DFT results

| Formula | Space group | Case | Theory | Remark | A$_{iso}$(⁶⁹Ga) [MHz] | Anisotropic part (A∥ − a$_{iso}$)/2 of the ⁶⁹Ga hyperfine interaction [MHz] |
|---|---|---|---|---|---|---|
| wurtzite GaN | P63mc | interstitial Pt, charge +3, spin 1/2, about C1 symmetry, nucleus: Ga with 4 N at 1.82 to 2.22 Å, 1 Pt at 2.40 Å and 2 Ga at 2.63 to 2.73 Å, 2.4 Å from the atom with the most spin | HSE06 | this charge is never the stable one; the isotropic part lacks core polarization | -72.3 | 4.10 |